Formula, Symmetry, Theory, EFG tensor eigenvalue V_zz for Pb [×10²¹ V/m²], Pb quadrupolar asymmetry parameter η_Q, EFG tensor eigenvalue V_zz for Pa [×10²¹ V/m²], Pa quadrupolar asymmetry parameter η_Q
Tl3Pb2PaS6, C2/m, r2SCAN+rVV10, -2.22, 0.30, 4.95, 0.91